Calculated properties

HSE06 run on SrCa2Al (P4mm), (110) facet, 10.9-Å-thick slab finished: DOS within ~0.2 eV of EF = 0.675 states/eV per atom
LDA run on K2Ag2GeS4 (Fddd) finished: calculated width of the largest electronic gap close to EF = 1.577 eV, calculated highest occupied to lowest unoccupied eigenvalue gap = 1.577 eV